Simulation summary

SrBrI (P4/nmm, tetragonal) was studied in DFT (LDA), where its formation energy equals -2.29 eV atom⁻¹.

Within MS2, Al3GaP2Sb2 (C2, monoclinic) (remark: doubtful: it includes the strain energy of another functional's geometry) is found to have a formation energy of -0.40 eV atom⁻¹.

Within SOGGA, Ta3ZrC4 (Pmmm, orthorhombic) is found to have a formation energy of -0.75 eV atom⁻¹.

Al4NiZn3 (P4/mmm, tetragonal) was studied in SevenNet-l3i5 (machine-learned potential), where its formation energy equals -0.19 eV atom⁻¹.

Ti3Ru4Al (Pmmm, orthorhombic) was studied in DFT (r2SCAN), where its formation energy equals -0.86 eV atom⁻¹.

VWP2 (Pmc21) was studied in hybrid DFT (HSE06), where its formation energy equals -0.70 eV atom⁻¹.

Within DFT-PBEsol, SrScRu2Ge2 (P4mm, tetragonal) is found to have a formation energy of -0.55 eV atom⁻¹.

Within r2SCAN+D3(BJ), Ag7TaO6 (R3, rhombohedral) (remark: doubtful: it includes the strain energy of another functional's geometry) is found to have a formation energy of -0.78 eV atom⁻¹.

Within DFT-PBEsol, Ag2ZnSiS4 (Pmn21, orthorhombic) is found to have a formation energy of -0.51 eV atom⁻¹.

In2Al5P3As4 (R3m) was studied in optB88-vdW (remark: doubtful: it includes the strain energy of another functional's geometry), where its formation energy equals -0.49 eV atom⁻¹.

SrZn2Cl6 (C2/m, monoclinic) was studied in AM05 (remark: doubtful: it includes the strain energy of another functional's geometry), where its formation energy equals -1.59 eV atom⁻¹.

CuSiS3 (Pmma, orthorhombic) was studied in rVV10, where its formation energy equals -0.47 eV atom⁻¹.

KNaZn2Bi2 (P4mm, tetragonal) was studied in r2SCAN+SOC, where its formation energy equals -0.29 eV atom⁻¹.

Sr2LaRu3O9 (P-3m1, trigonal) was studied in DFT (r2SCAN), where its formation energy equals -2.12 eV atom⁻¹.

ZrTi3Ag2Cu2 (I4mm, tetragonal) was studied in RPA@r2SCAN, where its formation energy equals -0.07 eV atom⁻¹.

MgLa2SiO6 (R-3, rhombohedral) was studied in LAK, where its formation energy equals -3.48 eV atom⁻¹.